Relaxed structures from a DFT study of interstitial Co in Mg3CdTe4 (P-43m)

They can include metastable forms and reference structures, such as a clean host or a free molecule. Learned potentials proposed many of the starting structures, and made any amorphous part.

A periodic cell (Cd6CoMg18Te24, charge +3, atomic moments summing to 2.1 μB), relaxed in r2SCAN+rVV10 with forces of up to 0.13 eV/Å left:
49
Lattice="6.4584 -6.4584 6.4584 6.4584 -6.4584 -6.4584 6.4584 12.9167 0" pbc="T T T"
Te 8.12 -4.78 -4.78
Te 11.222 -1.664 -4.792
Te 11.266 4.845 -4.77
Mg 9.668 -6.552 -3.234
Mg 6.341 -3.238 -3.235
Co 9.67 -3.217 -3.239
Mg 9.685 0.128 -3.24
Mg 6.453 3.248 -3.22
Mg 12.905 3.245 -3.208
Mg 9.654 6.462 -3.202
Te 11.227 -4.757 -1.693
Te 8.129 -1.671 -1.689
Te 11.269 -11.241 -1.602
Te 1.644 -1.629 -1.599
Te 14.561 -1.602 -1.6
Te 4.828 1.634 -1.648
Te 11.278 1.659 -1.602
Te 8.081 4.798 -1.603
Te 14.534 4.825 -1.605
Te 11.246 8.088 -1.601
Mg 3.207 3.234 -0.086
Cd 6.555 6.567 -0.09
Mg 16.149 -3.183 0.026
Cd 12.916 0.018 -0.014
Mg 16.092 3.213 0.018
Mg 9.721 3.265 0.017
Cd 12.901 6.46 -0.018
Mg 9.659 9.671 0.027
Cd 12.981 -6.547 0.082
Mg 9.679 -3.215 0.097
Cd 6.368 0.106 0.098
Te 11.232 -8.074 1.624
Te 14.508 -4.782 1.612
Te 4.833 -1.652 1.625
Te 8.129 1.64 1.627
Te 8.07 -4.833 1.668
Te 11.292 -1.603 1.672
Te 14.512 1.64 1.687
Te 11.285 4.853 1.678
Te 8.075 8.101 1.684
Mg 9.666 -6.46 3.247
Mg 6.437 -3.235 3.235
Mg 9.7 0.032 3.245
Mg 6.559 3.263 3.221
Mg 12.906 3.254 3.264
Mg 9.686 6.481 3.252
Te 8.071 -1.608 4.793
Te 11.255 1.663 4.859
Cd 12.806 6.372 6.38

A periodic cell (Cd6CoMg18Te24, charge +3, atomic moments summing to 3.3 μB), relaxed in r2SCAN+rVV10:
49
Lattice="6.4584 -6.4584 6.4584 6.4584 -6.4584 -6.4584 6.4584 12.9167 0" pbc="T T T"
Te 8.158 -4.732 -4.747
Te 11.204 -1.704 -4.746
Te 11.267 4.865 -4.743
Mg 9.684 -6.605 -3.23
Mg 6.27 -3.22 -3.231
Co 9.678 -3.22 -3.227
Mg 9.679 0.172 -3.233
Mg 12.903 3.248 -3.204
Mg 9.623 6.486 -3.198
Te 11.21 -4.731 -1.712
Te 8.149 -1.701 -1.718
Te 4.832 1.611 -1.678
Te 11.27 -11.217 -1.602
Te 1.648 -1.638 -1.594
Te 14.574 -1.6 -1.605
Te 11.291 1.655 -1.612
Te 8.082 4.788 -1.597
Te 14.522 4.836 -1.614
Te 11.24 8.085 -1.605
Mg 3.224 3.24 -0.147
Cd 6.621 6.636 -0.141
Mg 16.161 -3.167 0.04
Cd 12.941 0.037 -0.002
Mg 16.069 3.216 0.02
Mg 9.738 3.269 0.024
Cd 12.869 6.446 -0.001
Mg 9.647 9.652 0.035
Cd 13.027 -6.583 0.145
Cd 6.33 0.137 0.14
Mg 9.678 -3.217 0.165
Te 11.198 -8.053 1.613
Te 8.05 -4.843 1.629
Te 14.505 -4.758 1.62
Te 4.845 -1.679 1.619
Te 11.303 -1.591 1.63
Te 8.154 1.615 1.613
Te 14.513 1.651 1.674
Te 11.288 4.845 1.675
Te 8.078 8.088 1.714
Mg 9.619 -6.449 3.239
Mg 6.464 -3.255 3.234
Mg 12.89 -3.18 3.239
Mg 9.73 0.013 3.242
Mg 6.631 3.241 3.229
Mg 12.896 3.242 3.26
Mg 9.72 6.468 3.26
Te 8.063 -1.594 4.784
Te 11.24 1.66 4.872
Cd 12.717 6.295 6.299

A periodic cell (Cd6CoMg18Te24, charge +1, atomic moments summing to 1.9 μB), relaxed in r2SCAN+rVV10:
49
Lattice="6.4584 -6.4584 6.4584 6.4584 -6.4584 -6.4584 6.4584 12.9167 0" pbc="T T T"
Te 8.091 -4.809 -4.828
Te 11.253 -1.657 -4.826
Te 11.271 4.829 -4.802
Mg 9.673 -6.496 -3.256
Mg 6.376 -3.252 -3.262
Mg 9.677 0.043 -3.265
Co 9.683 -3.235 -3.2
Mg 12.901 3.217 -3.227
Mg 9.655 6.459 -3.229
Te 11.262 -4.819 -1.655
Te 8.097 -1.675 -1.678
Te 4.809 1.618 -1.673
Te 14.542 4.818 -1.653
Te 11.277 -11.273 -1.63
Te 14.548 -1.648 -1.649
Te 11.269 1.618 -1.644
Te 8.087 4.786 -1.642
Te 11.261 8.076 -1.636
Te 8.094 11.265 -1.632
Mg 3.221 3.216 -0.053
Cd 6.524 6.494 -0.063
Cd 12.974 -6.537 0.021
Mg 16.148 -3.213 -0.004
Cd 6.393 0.03 0.017
Cd 12.923 -0.004 -0.024
Mg 9.696 3.216 -0.002
Mg 16.108 3.215 -0.011
Cd 12.896 6.428 -0.021
Mg 9.662 9.65 0.001
Mg 9.68 -3.25 0.052
Te 11.248 -8.086 1.603
Te 8.059 -4.847 1.618
Te 14.525 -4.811 1.604
Te 4.811 -1.658 1.61
Te 11.28 -1.628 1.614
Te 8.09 1.607 1.609
Te 14.53 1.627 1.63
Te 11.279 4.808 1.633
Te 8.082 8.067 1.66
Mg 9.652 -6.469 3.212
Mg 6.444 -3.248 3.209
Mg 12.894 -3.226 3.208
Mg 9.698 -0.001 3.212
Mg 6.488 3.218 3.204
Mg 12.903 3.215 3.231
Mg 9.702 6.438 3.234
Te 8.093 -1.646 4.779
Te 11.265 1.622 4.835
Cd 12.85 6.388 6.397

A periodic cell (Cd6CoMg18Te24, charge -1), relaxed in r2SCAN+rVV10:
49
Lattice="6.4584 -6.4584 6.4584 6.4584 -6.4584 -6.4584 6.4584 12.9167 0" pbc="T T T"
Te 11.344 4.779 -4.871
Te 8.123 -4.785 -4.778
Te 11.234 -1.664 -4.799
Co 10.439 -3.958 -3.956
Mg 9.768 -6.538 -3.318
Mg 12.967 3.168 -3.273
Mg 9.736 6.414 -3.289
Mg 6.549 -3.124 -3.163
Mg 9.58 -0.096 -3.168
Te 4.877 1.578 -1.769
Te 8.133 -8.134 -1.69
Te 4.871 -4.867 -1.714
Te 11.22 -4.796 -1.657
Te 1.7 -1.679 -1.689
Te 14.581 -1.68 -1.665
Te 11.315 1.579 -1.708
Te 8.146 4.751 -1.704
Te 7.915 -1.456 -1.488
Mg 9.737 -9.727 -0.059
Cd 6.509 -6.48 -0.063
Cd 12.94 -6.481 -0.108
Mg 16.197 -3.279 -0.052
Mg 9.582 -3.123 -0.111
Mg 3.313 3.13 -0.069
Mg 9.731 9.609 -0.052
Cd 0.118 -0.039 -0.012
Cd 12.938 -0.034 -0.048
Mg 9.755 3.176 -0.049
Cd 6.508 6.323 -0.024
Cd 5.471 0.995 1.012
Te 11.334 -8.135 1.555
Te 8.142 -4.86 1.567
Te 14.598 -4.877 1.554
Te 4.872 -1.784 1.591
Te 11.316 -1.679 1.57
Te 8.241 1.6 1.619
Te 14.59 1.599 1.584
Te 11.341 4.792 1.588
Te 8.131 8.008 1.592
Mg 9.741 -6.501 3.139
Mg 12.955 -3.287 3.135
Mg 6.521 -3.293 3.199
Mg 9.75 -0.066 3.207
Mg 6.517 3.152 3.162
Mg 12.954 3.182 3.195
Mg 9.737 6.4 3.208
Te 8.143 -1.69 4.796
Te 11.359 1.562 4.813
Te 11.349 8.023 4.809

A periodic cell (Cd6CoMg18Te24, charge -1, atomic moments summing to 1.8 μB), relaxed in r2SCAN+rVV10:
49
Lattice="6.4584 -6.4584 6.4584 6.4584 -6.4584 -6.4584 6.4584 12.9167 0" pbc="T T T"
Te 11.335 4.782 -4.863
Te 11.181 -1.576 -4.765
Te 8.03 -4.74 -4.741
Co 10.411 -3.973 -3.989
Mg 9.875 -6.55 -3.367
Mg 12.977 3.185 -3.271
Mg 9.712 6.41 -3.285
Mg 6.475 -3.089 -3.119
Mg 9.55 -0.025 -3.123
Te 4.916 1.543 -1.871
Te 8.163 -8.103 -1.727
Te 1.71 -1.675 -1.668
Te 14.557 -1.711 -1.702
Te 11.328 1.615 -1.697
Te 8.135 4.74 -1.691
Te 11.296 8.035 -1.705
Te 11.212 -4.776 -1.552
Te 7.907 -1.446 -1.478
Cd 6.515 -6.482 -0.083
Cd 12.976 -6.505 -0.078
Mg 16.204 -3.259 -0.073
Mg 9.558 -3.09 -0.052
Cd 12.948 -0.033 -0.073
Mg 3.399 3.062 -0.126
Mg 16.173 3.19 -0.074
Cd 0.101 -0.054 -0.005
Mg 9.774 3.194 -0.025
Cd 6.523 6.332 -0.011
Mg 9.716 9.58 -0.027
Cd 5.456 0.991 0.976
Te 11.314 -8.14 1.533
Te 14.613 -4.852 1.534
Te 8.115 -4.862 1.571
Te 4.908 -1.854 1.566
Te 11.322 -1.638 1.572
Te 8.288 1.572 1.594
Te 14.584 1.601 1.579
Te 11.367 4.803 1.598
Te 8.125 7.99 1.622
Mg 9.722 -6.504 3.104
Mg 12.955 -3.269 3.091
Mg 6.509 3.069 3.102
Mg 6.514 -3.315 3.221
Mg 9.761 -0.052 3.225
Mg 12.964 3.183 3.209
Mg 9.745 6.381 3.222
Te 8.165 -1.713 4.803
Te 11.377 1.563 4.832
Te 11.342 8.007 4.832

A periodic cell (Cd6CoMg18Te24, charge -3), relaxed in r2SCAN+rVV10 with forces of up to 0.12 eV/Å left:
49
Lattice="6.4584 -6.4584 6.4584 6.4584 -6.4584 -6.4584 6.4584 12.9167 0" pbc="T T T"
Cd 6.725 -6.37 -6.284
Te 11.335 4.8 -4.884
Te 8.116 -4.626 -4.576
Te 11.01 -1.687 -4.544
Co 10.594 -4.15 -4.111
Mg 9.965 -6.513 -3.489
Mg 12.995 3.209 -3.304
Mg 9.674 6.374 -3.293
Mg 6.457 -3.028 -3.093
Mg 9.45 0.025 -3.081
Te 4.869 1.599 -1.979
Te 8.212 -8.091 -1.776
Te 14.557 -1.74 -1.747
Te 11.333 1.655 -1.73
Te 8.095 4.743 -1.664
Te 11.268 8.016 -1.739
Te 11.081 -4.647 -1.633
Te 1.714 -1.648 -1.639
Te 7.795 -1.35 -1.382
Cd 12.847 -6.389 -0.27
Mg 9.729 -9.72 -0.086
Cd 6.562 -6.461 -0.146
Mg 16.21 -3.259 -0.083
Mg 9.524 -3.03 -0.057
Cd 12.958 -0.033 -0.143
Mg 3.447 2.985 -0.013
Mg 9.829 3.248 -0.034
Mg 9.659 9.499 -0.035
Cd 6.314 6.108 0.179
Cd 5.56 0.884 0.892
Te 11.326 -8.119 1.498
Te 14.579 -4.852 1.482
Te 8.103 -4.846 1.564
Te 4.877 -2.027 1.579
Te 11.333 -1.587 1.553
Te 8.448 1.599 1.612
Te 14.568 1.607 1.566
Te 11.417 4.853 1.599
Te 8.063 7.924 1.607
Mg 12.964 -3.251 3.033
Mg 6.484 2.978 3.011
Mg 9.716 -6.516 3.059
Mg 12.972 3.198 3.241
Mg 9.747 6.407 3.227
Mg 6.525 -3.346 3.286
Mg 9.808 -0.049 3.294
Te 8.193 -1.73 4.846
Te 11.438 1.556 4.89
Te 11.359 7.959 4.887

A periodic cell (Cd6CoMg18Te24, charge -3, atomic moments summing to 1.8 μB), relaxed in r2SCAN+rVV10:
49
Lattice="6.4584 -6.4584 6.4584 6.4584 -6.4584 -6.4584 6.4584 12.9167 0" pbc="T T T"
Te 11.436 4.98 -4.901
Te 8.173 1.68 -4.804
Te 8.073 -4.816 -4.388
Mg 9.803 0.021 -3.264
Mg 12.88 3.317 -3.278
Mg 6.536 3.296 -3.247
Mg 9.758 6.367 -3.249
Mg 9.685 -6.455 -2.918
Mg 6.459 -3.126 -2.937
Te 4.88 1.785 -1.701
Te 14.516 -1.689 -1.63
Te 11.303 1.696 -1.621
Te 8.122 4.836 -1.584
Te 11.178 8.061 -1.567
Te 11.353 -4.758 -1.471
Te 8.295 -1.498 -1.547
Te 17.547 1.437 -1.482
Te 14.485 4.753 -1.472
Co 3.256 -0.13 -0.933
Cd 5.596 -1.104 -0.747
Cd 13.002 -6.464 0.029
Cd 12.911 -0.001 -0.036
Cd 12.813 6.447 0.003
Mg 9.699 -3.184 0.091
Mg 16.246 -3.094 0.1
Mg 3.442 -2.923 0.062
Mg 3.068 2.967 0.053
Mg 9.556 3.107 0.09
Mg 16.149 3.183 0.093
Cd 6.463 6.476 0.052
Te 7.918 1.467 1.542
Te 11.358 -8.114 1.636
Te 7.974 -4.768 1.591
Te 4.819 4.755 1.6
Te 11.161 4.802 1.64
Te 8.108 8.196 1.59
Te 11.299 -1.559 1.7
Te 14.511 1.567 1.691
Te 4.864 -1.695 2.183
Mg 9.655 -6.406 3.065
Mg 9.593 0.099 3.215
Mg 6.49 3.143 3.177
Mg 12.779 3.153 3.176
Mg 9.558 6.476 3.207
Mg 6.476 -3.384 3.602
Te 14.491 4.591 4.724
Te 8.201 -1.596 4.917
Te 11.222 1.633 4.883
Cd 7.428 -5.409 5.578

A periodic cell (Cd6CoMg18Te24, charge -2, atomic moments summing to 1 μB), relaxed in r2SCAN+rVV10:
49
Lattice="6.4584 -6.4584 6.4584 6.4584 -6.4584 -6.4584 6.4584 12.9167 0" pbc="T T T"
Te 11.319 4.778 -4.869
Te 8.044 -4.731 -4.712
Te 11.145 -1.598 -4.708
Co 10.482 -4.035 -3.996
Mg 9.899 -6.495 -3.433
Mg 12.988 3.203 -3.281
Mg 9.693 6.397 -3.285
Mg 6.484 -3.091 -3.131
Mg 9.531 -0.013 -3.129
Te 4.882 1.577 -1.887
Te 8.194 -8.093 -1.751
Te 1.706 -1.668 -1.656
Te 14.551 -1.726 -1.727
Te 11.332 1.634 -1.714
Te 8.116 4.742 -1.677
Te 11.285 8.028 -1.719
Te 11.185 -4.748 -1.569
Te 7.891 -1.434 -1.469
Mg 9.723 -9.72 -0.079
Cd 6.545 -6.471 -0.117
Cd 12.926 -6.478 -0.143
Mg 16.19 -3.266 -0.079
Mg 9.566 -3.086 -0.061
Cd 12.951 -0.036 -0.11
Mg 3.401 3.033 -0.012
Mg 9.797 3.211 -0.023
Mg 9.707 9.558 -0.024
Cd 0.143 -0.012 0.056
Cd 6.446 6.262 0.054
Cd 5.489 0.97 0.97
Te 11.313 -8.134 1.534
Te 14.589 -4.854 1.519
Te 8.109 -4.854 1.569
Te 4.906 -1.909 1.568
Te 11.327 -1.616 1.563
Te 8.351 1.582 1.6
Te 14.578 1.6 1.569
Te 11.394 4.828 1.591
Te 8.106 7.974 1.615
Mg 9.722 -6.497 3.101
Mg 12.943 -3.268 3.081
Mg 6.472 3.039 3.058
Mg 6.519 -3.316 3.247
Mg 12.969 3.191 3.214
Mg 9.742 6.387 3.22
Mg 9.77 -0.054 3.252
Te 8.183 -1.725 4.837
Te 11.396 1.567 4.846
Te 11.342 7.99 4.843

A periodic cell (Cd6CoMg18Te24, charge -2, atomic moments summing to 2.3 μB), relaxed in r2SCAN+rVV10 with forces of up to 0.10 eV/Å left:
49
Lattice="6.4584 -6.4584 6.4584 6.4584 -6.4584 -6.4584 6.4584 12.9167 0" pbc="T T T"
Te 8.17 1.595 -4.887
Te 11.31 4.756 -4.871
Te 8.023 -4.742 -4.741
Te 11.182 -1.578 -4.734
Co 10.377 -3.951 -3.952
Mg 9.877 -6.517 -3.364
Mg 12.976 3.192 -3.282
Mg 9.722 6.401 -3.294
Mg 6.502 -3.088 -3.098
Mg 9.547 -0.045 -3.09
Te 4.916 1.551 -1.87
Te 8.17 -8.103 -1.733
Te 1.721 -1.684 -1.691
Te 14.552 -1.714 -1.717
Te 11.34 1.615 -1.69
Te 8.155 4.736 -1.716
Te 11.302 8.035 -1.705
Te 11.234 -4.788 -1.542
Te 7.872 -1.414 -1.421
Cd 6.524 -6.479 -0.091
Cd 12.976 -6.54 -0.057
Mg 16.183 -3.277 -0.075
Mg 9.564 -3.095 -0.088
Cd 12.952 -0.048 -0.08
Mg 3.407 3.06 -0.091
Mg 16.176 3.178 -0.08
Cd 0.097 -0.057 -0.004
Mg 9.772 3.198 -0.035
Cd 6.494 6.334 -0.017
Mg 9.736 9.604 -0.032
Cd 5.437 1.013 0.993
Te 11.298 -8.188 1.571
Te 8.125 -4.858 1.563
Te 4.92 -1.838 1.586
Te 11.319 -1.647 1.564
Te 8.281 1.582 1.591
Te 14.583 1.586 1.569
Te 11.367 4.81 1.585
Te 8.137 8.035 1.604
Mg 9.73 -6.509 3.103
Mg 12.97 -3.269 3.091
Mg 6.477 3.062 3.106
Mg 6.525 -3.321 3.227
Mg 9.763 -0.048 3.22
Mg 12.972 3.195 3.189
Mg 9.724 6.394 3.194
Te 8.202 -1.742 4.794
Te 11.365 1.607 4.789
Te 11.321 8.004 4.799

A periodic cell (Cd6CoMg18Te24, atomic moments summing to 1.3 μB), relaxed in r2SCAN+rVV10 with forces of up to 0.13 eV/Å left:
49
Lattice="6.4584 -6.4584 6.4584 6.4584 -6.4584 -6.4584 6.4584 12.9167 0" pbc="T T T"
Te 8.157 1.597 -4.894
Te 11.35 4.786 -4.856
Te 8.116 -4.791 -4.797
Te 11.247 -1.646 -4.828
Co 10.412 -3.968 -3.975
Mg 9.76 -6.624 -3.255
Mg 12.956 3.155 -3.269
Mg 9.737 6.427 -3.284
Mg 9.578 -0.086 -3.153
Mg 6.53 -3.114 -3.148
Te 4.879 1.578 -1.784
Te 4.876 -4.865 -1.707
Te 1.698 -1.687 -1.691
Te 11.307 1.573 -1.7
Te 8.154 4.752 -1.708
Te 14.56 4.76 -1.657
Te 11.241 -4.816 -1.63
Te 14.594 -1.654 -1.638
Te 7.914 -1.455 -1.486
Mg 3.31 3.174 -0.181
Mg 9.573 -3.115 -0.097
Mg 9.749 3.18 -0.053
Cd 6.569 6.38 -0.059
Mg 9.722 9.603 -0.061
Cd 6.531 12.837 -0.056
Cd 12.989 -6.504 -0.044
Mg 16.213 -3.266 -0.046
Cd 12.934 -0.016 -0.032
Mg 16.186 3.178 -0.044
Cd 12.941 6.432 -0.041
Cd 5.515 0.929 0.928
Te 11.332 -8.135 1.554
Te 8.145 -4.869 1.561
Te 4.857 -1.775 1.593
Te 11.315 -1.679 1.568
Te 8.204 1.621 1.628
Te 14.587 1.599 1.597
Te 11.329 4.776 1.598
Te 8.146 8.013 1.61
Mg 9.724 -6.515 3.137
Mg 12.966 -3.267 3.132
Mg 6.522 -3.306 3.176
Mg 9.753 -0.055 3.184
Mg 6.561 3.184 3.206
Mg 12.947 3.173 3.199
Mg 9.755 6.397 3.216
Te 4.898 -4.876 4.811
Te 8.117 -1.662 4.752
Te 11.345 1.555 4.815

A periodic cell (Cd6CoMg18Te24, atomic moments summing to 2.4 μB), relaxed in r2SCAN+rVV10:
49
Lattice="6.4584 -6.4584 6.4584 6.4584 -6.4584 -6.4584 6.4584 12.9167 0" pbc="T T T"
Te 8.051 -4.844 -4.851
Te 11.287 -1.618 -4.85
Te 8.079 1.625 -4.816
Te 11.267 4.801 -4.837
Mg 9.689 6.45 -3.251
Mg 9.662 -6.442 -3.23
Mg 6.418 -3.258 -3.25
Co 9.687 -3.243 -3.223
Mg 12.885 -3.236 -3.234
Mg 9.695 0.011 -3.245
Mg 12.901 3.22 -3.24
Te 8.091 -1.661 -1.652
Te 4.791 1.639 -1.658
Te 8.112 4.786 -1.681
Te 11.285 -4.847 -1.601
Te 14.535 -1.651 -1.649
Te 11.278 1.623 -1.632
Te 14.536 4.821 -1.647
Te 11.269 8.08 -1.631
Cd 6.51 6.482 -0.09
Cd 12.973 -6.547 0.018
Mg 9.683 -3.25 0.027
Mg 16.124 -3.243 -0.005
Cd 6.415 0.017 0.013
Cd 12.927 -0.01 -0.016
Mg 3.224 3.212 0.009
Mg 9.678 3.218 0.001
Mg 16.123 3.221 -0.012
Cd 12.895 6.432 -0.015
Mg 9.685 9.682 0.009
Te 11.256 -8.11 1.631
Te 8.059 -4.835 1.62
Te 11.273 -1.628 1.616
Te 8.074 1.644 1.64
Te 14.542 1.622 1.624
Te 11.267 4.817 1.63
Te 8.084 8.094 1.628
Te 4.793 -1.63 1.656
Mg 9.667 -6.457 3.209
Mg 6.433 -3.238 3.217
Mg 12.889 -3.236 3.213
Mg 9.675 0.002 3.209
Mg 12.9 3.212 3.209
Mg 9.668 6.451 3.218
Te 8.117 -1.678 4.788
Te 11.253 1.64 4.801
Te 14.57 4.781 4.783
Te 11.253 8.097 4.804
Cd 12.877 6.382 6.369

A periodic cell (Cd6CoMg18Te24, charge +2, atomic moments summing to 2.7 μB), relaxed in r2SCAN+rVV10:
49
Lattice="6.4584 -6.4584 6.4584 6.4584 -6.4584 -6.4584 6.4584 12.9167 0" pbc="T T T"
Te 8.129 -4.757 -4.77
Te 11.229 -1.671 -4.773
Te 11.268 4.859 -4.753
Mg 9.684 -6.562 -3.231
Mg 6.304 -3.22 -3.233
Co 9.683 -3.218 -3.233
Mg 9.666 0.127 -3.235
Mg 12.899 3.242 -3.197
Mg 9.628 6.48 -3.198
Te 11.24 -4.765 -1.688
Te 8.115 -1.672 -1.693
Te 4.828 1.621 -1.667
Te 11.278 -11.229 -1.598
Te 1.642 -1.63 -1.594
Te 14.564 -1.602 -1.611
Te 11.278 1.646 -1.616
Te 8.078 4.797 -1.598
Te 14.528 4.834 -1.618
Te 11.242 8.084 -1.61
Mg 3.223 3.242 -0.109
Cd 6.58 6.59 -0.087
Mg 16.16 -3.168 0.027
Cd 12.922 0.026 0.006
Mg 16.081 3.225 0.022
Mg 9.727 3.258 0.024
Cd 12.885 6.453 0.003
Mg 9.65 9.653 0.027
Cd 12.999 -6.538 0.102
Mg 9.675 -3.22 0.108
Cd 6.362 0.092 0.097
Te 11.214 -8.052 1.616
Te 8.061 -4.832 1.636
Te 14.52 -4.76 1.617
Te 4.829 -1.673 1.619
Te 11.286 -1.605 1.637
Te 8.133 1.621 1.617
Te 14.514 1.65 1.67
Te 11.286 4.844 1.671
Te 8.083 8.091 1.709
Mg 9.634 -6.445 3.239
Mg 6.459 -3.243 3.233
Mg 12.893 -3.189 3.234
Mg 9.718 0.017 3.239
Mg 6.585 3.243 3.228
Mg 12.9 3.246 3.263
Mg 9.718 6.469 3.266
Te 8.071 -1.599 4.791
Te 11.255 1.653 4.868
Cd 12.78 6.353 6.367

A periodic cell (Cd6CoMg18Te24, charge +4, atomic moments summing to 2.6 μB), relaxed in r2SCAN+rVV10 with forces of up to 0.13 eV/Å left:
49
Lattice="6.4584 -6.4584 6.4584 6.4584 -6.4584 -6.4584 6.4584 12.9167 0" pbc="T T T"
Te 8.081 1.663 -4.833
Te 8.397 -4.481 -4.694
Te 10.948 -1.951 -4.693
Te 11.269 4.854 -4.747
Mg 9.691 -6.563 -3.182
Mg 6.286 -3.206 -3.202
Mg 9.654 0.135 -3.191
Mg 12.903 3.24 -3.216
Mg 9.649 6.504 -3.224
Co 9.674 -3.22 -2.884
Te 4.896 1.551 -1.773
Te 11.241 -11.228 -1.626
Te 11.236 -4.752 -1.551
Te 1.669 -1.667 -1.61
Te 8.111 -1.677 -1.562
Te 14.55 -1.612 -1.602
Te 11.295 1.631 -1.624
Te 8.118 4.79 -1.63
Te 14.513 4.846 -1.623
Te 11.259 8.09 -1.601
Mg 3.218 3.24 -0.474
Cd 6.783 6.791 -0.317
Mg 16.148 -3.17 0.05
Cd 12.944 0.04 0
Mg 16.052 3.204 0.002
Mg 9.761 3.278 0.003
Cd 12.872 6.442 0.001
Mg 9.665 9.654 0.048
Cd 13.069 -6.633 0.188
Cd 6.291 0.19 0.197
Mg 9.673 -3.208 0.298
Te 11.216 -8.105 1.598
Te 4.804 -1.636 1.634
Te 8.133 1.68 1.605
Te 8.027 -4.869 1.668
Te 11.325 -1.557 1.671
Te 14.516 1.646 1.663
Te 11.291 4.843 1.663
Te 8.088 8.09 1.712
Mg 9.629 -6.495 3.205
Mg 6.413 -3.258 3.205
Mg 12.934 -3.176 3.206
Mg 9.726 0.072 3.207
Mg 12.899 3.24 3.229
Mg 9.701 6.439 3.24
Mg 6.597 3.231 3.26
Te 8.005 -1.529 4.676
Te 11.23 1.686 4.861
Cd 12.58 6.144 6.136

A periodic cell (Cd6CoMg18Te24, charge +4, atomic moments summing to 3.9 μB), relaxed in r2SCAN+rVV10:
49
Lattice="6.4584 -6.4584 6.4584 6.4584 -6.4584 -6.4584 6.4584 12.9167 0" pbc="T T T"
Te 8.161 -4.728 -4.747
Te 11.188 -1.704 -4.745
Te 11.272 4.855 -4.749
Mg 9.677 -6.605 -3.239
Mg 6.266 -3.238 -3.239
Co 9.674 -3.214 -3.215
Mg 9.677 0.178 -3.244
Mg 12.907 3.246 -3.212
Mg 9.629 6.457 -3.201
Te 11.202 -4.726 -1.717
Te 8.145 -1.701 -1.724
Te 4.834 1.613 -1.673
Te 11.28 -11.221 -1.593
Te 1.658 -1.643 -1.589
Te 14.586 -1.598 -1.596
Te 11.293 1.66 -1.608
Te 8.076 4.783 -1.599
Te 14.52 4.827 -1.609
Te 11.222 8.075 -1.6
Mg 3.219 3.24 -0.153
Cd 6.642 6.646 -0.158
Mg 16.161 -3.17 0.047
Cd 12.924 0.019 -0.014
Mg 16.072 3.208 0.009
Mg 9.739 3.277 0.01
Cd 12.892 6.458 -0.013
Mg 9.651 9.65 0.046
Cd 13.033 -6.597 0.144
Cd 6.324 0.154 0.145
Mg 9.676 -3.211 0.165
Te 11.194 -8.057 1.614
Te 8.051 -4.845 1.642
Te 14.491 -4.758 1.616
Te 4.853 -1.673 1.618
Te 11.301 -1.582 1.645
Te 8.157 1.627 1.615
Te 14.519 1.65 1.683
Te 11.283 4.848 1.681
Te 8.082 8.09 1.714
Mg 9.629 -6.445 3.244
Mg 6.461 -3.254 3.234
Mg 12.883 -3.183 3.238
Mg 9.723 0.017 3.243
Mg 6.623 3.259 3.221
Mg 12.898 3.243 3.268
Mg 9.716 6.479 3.266
Te 8.061 -1.593 4.779
Te 11.236 1.662 4.879
Cd 12.729 6.291 6.299

A periodic cell (Cd6CoMg18Te24, charge +2, atomic moments summing to 2.7 μB), relaxed in r2SCAN+rVV10 with forces of up to 0.19 eV/Å left:
49
Lattice="6.4584 -6.4584 6.4584 6.4584 -6.4584 -6.4584 6.4584 12.9167 0" pbc="T T T"
Te 8.135 1.572 -4.87
Te 8.03 -4.839 -4.837
Te 11.279 4.797 -4.81
Mg 9.727 -0.029 -3.255
Mg 9.593 -6.464 -3.239
Mg 6.418 -3.251 -3.243
Mg 6.587 3.182 -3.245
Mg 12.893 3.195 -3.221
Mg 9.713 6.428 -3.216
Te 11.279 -4.883 -1.692
Te 8.064 -1.623 -1.702
Te 4.775 1.631 -1.703
Te 14.531 -1.696 -1.617
Te 11.252 1.599 -1.61
Te 17.681 1.598 -1.619
Te 8.108 4.802 -1.636
Te 14.532 4.796 -1.617
Te 11.265 8.106 -1.618
Mg 9.673 -3.247 -0.149
Cd 13.03 0.084 -0.089
Cd 12.784 6.334 -0.088
Mg 16.181 -3.241 -0.004
Cd 19.331 -0.036 -0.01
Mg 9.7 3.238 0.004
Mg 16.081 3.165 0.009
Cd 6.471 6.438 -0.023
Mg 9.608 9.661 -0.025
Cd 12.797 -6.405 0.091
Cd 6.554 -0.153 0.116
Mg 3.219 3.194 0.088
Te 11.238 -8.142 1.606
Te 8.072 -4.746 1.64
Te 4.716 -1.618 1.597
Te 8.07 1.643 1.605
Te 4.84 4.803 1.611
Te 8.055 8.075 1.631
Te 11.216 -1.741 1.682
Te 14.525 1.595 1.699
Te 11.251 4.823 1.679
Mg 9.617 -6.535 3.173
Mg 6.266 -3.23 3.219
Mg 9.674 0.078 3.217
Mg 6.443 3.22 3.218
Mg 12.885 3.22 3.24
Mg 9.619 6.451 3.237
Co 9.691 -3.292 3.255
Te 8.111 -1.719 4.751
Te 11.283 1.607 4.825
Te 14.51 4.824 4.808
